Simulation summary

Ga7NP6 (space group I-4m2, tetragonal)
functional: LDA
theoretical band gap: 0.84 eV